First-principles data

CrSiTe3, neutral Si-on-Cr antisite in a sheet, 30-atom cell, from the pure elements
functional: revPBE
remark: doubtful: it includes the strain energy of another functional's geometry
formation energy E_f: 1.12 eV

ordered W0.5Mo0.5S0.25Se1.75 (P3m1, No. 156), S_W[0] (site 2 of 2), 36 atoms per supercell, pure elements as reference
functional: PBE+D3(BJ)
formation energy E_f: 4.38 eV

ordered Al0.5Ga0.5B2N3 (Pm, No. 6), v_N[0] (site 3 of 6), 24 atoms per supercell, pure elements as reference
functional: PBEsol
formation energy E_f: 2.50 eV

β-GaS (P63/mmc, No. 194), Ga_S[0], Ga-rich chemical potentials, 32 atoms per supercell, biaxial ε∥ = +0.8% in (0001)
functional: PBE+D3(BJ)
remark: doubtful
formation energy E_f: 2.04 eV

TiCuAl4 (Cmmm, No. 65), Ti_Al[0] (site 5 of 5), 24 atoms per supercell, pure elements as reference
functional: PBEsol
formation energy E_f: 0.64 eV

AuGaAl (I-4m2, No. 119), Au_Ga[0], in-plane strain: +4.5% biaxial, plane: (001), cell size: 24 atoms, μi = μi(pure element)
functional: PET-OMAD-S (machine-learned potential)
formation energy E_f: 0.22 eV

TiMoS4 (P-6m2, No. 187), v_S[0] (next to 3 Ti), 24 atoms per supercell, pure elements as reference
functional: MACE-MPA-0 (machine-learned potential)
remark: doubtful: it includes the strain energy of another functional's geometry
formation energy E_f: 1.39 eV

In2AlAs3 (Cm, No. 8), v_In[0], 30 atoms per supercell, pure elements as reference
functional: PBE
remark: doubtful
formation energy E_f: 3.32 eV

ordered In0.125Ga0.875Se (P3m1, No. 156), H_i[0], 48 atoms per supercell, pure elements as reference
functional: PBE+D3(BJ)
remark: doubtful
formation energy E_f: 1.81 eV

Bi5SbSeTe5 (P3m1, No. 156), v_Te[0] (site 1 of 5), 36 atoms per supercell, pure elements as reference
functional: PBEsol+D3
remark: doubtful: it includes the strain energy of another functional's geometry
formation energy E_f: 1.86 eV

ZrO2 (P42/nmc, No. 137), v_Zr[0], 24-atom supercell, Zr-rich conditions
functional: LDA
remark: doubtful: it includes the strain energy of another functional's geometry
formation energy E_f: 17.49 eV

Li3TlTe3 (Pm-3m, No. 221), v_Tl[0], 28 atoms per supercell, pure elements as reference
functional: MS2
remark: doubtful: it includes the strain energy of another functional's geometry
formation energy E_f: 1.58 eV

BaB6 (R-3m), neutral O interstitial, under +3% of biaxial strain in the (111) plane, 28-atom cell, Ba-rich
functional: revPBE
remark: doubtful: it includes the strain energy of another functional's geometry
formation energy E_f: -1.37 eV

MgCdHgSe3 (P3m1, No. 156), v_Mg[0], 24 atoms per supercell, pure elements as reference
functional: PET-OMat-S (machine-learned potential)
formation energy E_f: 4.47 eV

Li2TaSbO6 (R3, No. 146), v_Sb[0], 40 atoms per supercell, pure elements as reference
functional: MACE-MPA-0 (machine-learned potential)
formation energy E_f: 11.73 eV

ThCoSi3 (I4mm), neutral Th-on-Co antisite, 25-atom cell, from the pure elements
functional: PBEsol
formation energy E_f: 7.41 eV

NaAuF4 (I4/mcm), neutral F interstitial, 24-atom cell, from the pure elements
functional: r2SCAN
formation energy E_f: 0.50 eV

Cu6GaSn (P-6m2, No. 187), H_i[0], 24 atoms per supercell, pure elements as reference
functional: PBEsol
formation energy E_f: 0.40 eV

WAlBi (I4mm, No. 107), v_W[0], 27 atoms per supercell, pure elements as reference
functional: PET-OMat-S (machine-learned potential)
formation energy E_f: -0.33 eV

ordered In0.5Ga0.5N (P3m1, No. 156), In_Ga[0], 36 atoms per supercell, pure elements as reference
functional: PBEsol
formation energy E_f: 0.93 eV

ordered Si0.25Ge0.75S2 (C2, No. 5), v_S[0] (site 2 of 4), 24 atoms per supercell, pure elements as reference
functional: optB86b-vdW
remark: doubtful: it includes the strain energy of another functional's geometry
formation energy E_f: 2.17 eV

ordered W0.5Mo0.5SeTe (P3m1, No. 156), Se_W[0] (next to 6 Se), 48 atoms per supercell, pure elements as reference
functional: MACE-MPA-0 (machine-learned potential)
remark: doubtful: it includes the strain energy of another functional's geometry
formation energy E_f: 3.39 eV

ordered Ga0.6Al0.4N (Cm, No. 8), Al_Ga[0] (site 3 of 3), 30 atoms per supercell, pure elements as reference
functional: PBE
remark: doubtful: it includes the strain energy of another functional's geometry
formation energy E_f: -1.92 eV

ordered Mg0.25Zn0.75O (Amm2, No. 38), v_Mg[0], 32 atoms per supercell, pure elements as reference
functional: MACE-MPA-0 (machine-learned potential)
formation energy E_f: 6.53 eV